Compound  Space group  Theory  Unscreened plasma energy of free electrons [eV]  Least unscreened plasma energy over polarisations [eV]  Lowest plasmon [eV]  Plasmonic quality −ε1/ε2 at 633 nm  Sunlight absorbed by an opaque piece [%]  Daylight through a 10 nm film [%]
Nb2RhAu2  Immm  r²SCAN  4.81  3.26  12.26  0.05  39  19